formula & case & functional & remark & log10 of the rate constant (s⁻¹) for reaction from the adsorbed state at 100 °C & log10 of the rate constant (s⁻¹) for reaction from the adsorbed state at 200 °C & log10 of the rate constant (s⁻¹) for reaction from the adsorbed state at 300 °C & log10 of the rate constant (s⁻¹) for reaction from the adsorbed state at 400 °C \\
\hline
α-cristobalite SiO2(101) with 4.9 single silanols per nm² & reaction O-H* + Si2Cl6 + H2O → O-Si(SiCl3)Cl2* + HCl + H2O (first ligand exchange; SiCl3 = trichlorosilyl), 1.63 nm² cell & transition-state theory on rev-vdW-DF2//r²SCAN+rVV10 & r2SCAN+rVV10 missed its lab check on barriers; the products lie above the transition state & 4.2 & 5.6 & 6.4 & 7.0 \\